Simulation summary

compound & space group & system & functional & remark & result & measured \\
\hline
Hf2RuAl3 & P63/mmc & (11-20) surface & DFT (PBEsol) & - & work function 4.16 eV & - \\
CaLu$_{2}$O$_{4}$ & No. 62 & - & HSE06 hybrid DFT & - & theoretical least direct gap 5.34 eV & - \\
HgGaSbTe & R3m & (10-11) surface & r2SCAN+rVV10 & - & surface energy 0.54 J/m² & - \\
palladium diselenide & No. 15 & - & r2SCAN+rVV10 & - & width of the hyperbolic range of photon energy 0.00 eV; chroma C* 3; lightness L* 79; redness a* 0.00; yellowness b* -3; share of sunlight that a flat surface absorbs 46 % & - \\
orthorhombic calcium titanium trioxide & No. 62 & - & r2SCAN+rVV10 & - & density 4.08 g/cm³; energy above competing phases -41 meV/atom; cohesive energy 6.65 eV/atom & density = 4 g/cm³ (perovskite, approximate) \\
Sc3GeS2 & Immm & - & r2SCAN meta-GGA & - & net magnetic moment 0.00 μB per atom & - \\
Sc$_{2}$SeO$_{6}$ & No. 19 & - & r2SCAN meta-GGA & - & lattice thermal conductivity in its best direction at 300 K by the Boltzmann equation in r2SCAN 4.49 W/(m K) & - \\
InAsSe & No. 62 & - & r2SCAN+rVV10 & - & density 5.61 g/cm³; energy above competing phases 17 meV/atom; cohesive energy 3.24 eV/atom & - \\
AsSe$_{2}$ & No. 164 & - & r2SCAN+rVV10 & - & density 5.55 g/cm³; energy above competing phases 106 meV/atom; cohesive energy 2.83 eV/atom; states at Fermi level 0.47 per eV per atom & - \\
ordered Ga$_{0.5}$Al$_{0.5}$N & No. 156 & bands: hse06, direction: fastest, kelvin: 300, field: 100, length: 50 & ensemble Monte Carlo (on r2SCAN's valleys corrected by HSE06) & - & maximum drift velocity of electrons 2.84 10⁷ cm/s; field at which electrons reach 90% of their maximum velocity 200 kV/cm; field at the electrons' peak velocity 290 kV/cm; fall of the electrons' velocity between the field of its maximum and twice that field 32 %; drift velocity of electrons at 100 kV/cm 2.06 10⁷ cm/s; mean energy of electrons at 100 kV/cm 0.085 eV & - \\
olivine dimagnesium silicate & - & - & r2SCAN meta-GGA & - & lattice thermal conductivity in its best direction at 300 K by the Boltzmann equation in r2SCAN 14.00 W/(m K) & - \\
CdMoN2 & P63mc & - & r2SCANh & - & net magnetic moment 0.00 μB per atom & - \\
LaCd2Al3 & P6/mmm & - & r2SCAN meta-GGA & - & density 5.64 g/cm³; energy above competing phases 134 meV/atom; states at Fermi level 0.50 per eV per atom & - \\
Ti$_{6}$Sn$_{2}$O & No. 139 & - & r2SCAN meta-GGA & - & ratio of the second-greatest to the greatest of the three principal plasma energies 0.81; share of sunlight that a flat surface absorbs 44 %; transmittance of daylight through a film 200 nm thick 0.00 %; plasmonic quality −ε1/ε2 at 555 nm 0.08; reflectance at 555 nm 52 %; contrast of the reflectance between polarisations at 555 nm 1 points & - \\
Fe3NiP2 & Pmc21 & - & r2SCAN meta-GGA & the magnetic order is undecided & largest atomic moment 2.47 μB; magnetisation 0.73 T; size of the spin polarisation at Fermi level 60 %; lead of parallel spins over the best other order 2 meV per magnetic atom & - \\
Ag$_{3}$Cd$_{2}$ & No. 12 & spin-orbit: if heavy & r2SCAN meta-GGA & - & resistivity at 300 K of a square wire 8 nm wide in r2SCAN, with any correction for spin-orbit coupling 14.5 μΩ cm & - \\
NaSr$_{2}$Au$_{4}$ & No. 2 & - & r2SCAN meta-GGA & - & volume 25.2 Å³ per atom & - \\
Ag$_{2}$InAlSe$_{2}$S$_{2}$ & No. 5 & - & r2SCAN meta-GGA & - & formation energy -0.69 eV per atom & - \\
K2Pt3SnSe6 & P-3m1 & - & r2SCAN meta-GGA & - & lattice thermal conductivity along a at 300 K by the Boltzmann equation in r2SCAN 2.34 W/(m K); lattice thermal conductivity along b at 300 K by the Boltzmann equation in r2SCAN 2.34 W/(m K); lattice thermal conductivity along c at 300 K by the Boltzmann equation in r2SCAN 0.43 W/(m K); free path beyond which half of the heat is carried at 300 K by the Boltzmann equation in r2SCAN 31.2 nm; mean lattice thermal conductivity with one isotope of each element at 300 K by the Boltzmann equation in r2SCAN 1.73 W/(m K); share of the heat-carrying phonons' scattering that is by four-phonon collisions at 300 K by the Boltzmann equation in r2SCAN 8.4 % & - \\
Sc$_{2}$ZnN & No. 194 & - & r2SCAN meta-GGA & - & formation energy -1.13 eV per atom & - \\
La$_{5}$AlTe$_{4}$ & No. 87 & - & r2SCAN meta-GGA & - & volume 34.3 Å³ per atom & - \\
PdV2O6 & P-1 & temperature: 300 & r2SCAN+U & - & lattice thermal conductivity along c at 300 K by the Boltzmann equation in r2SCAN+U 7.34 W/(m K) & - \\
TiVO4 & I41md & - & r2SCAN+U & - & density 4.45 g/cm³; energy above competing phases 21 meV/atom & - \\
Sc2Zr2Co2In5 & Pbam & - & r2SCAN meta-GGA & - & formation energy -0.37 eV per atom & - \\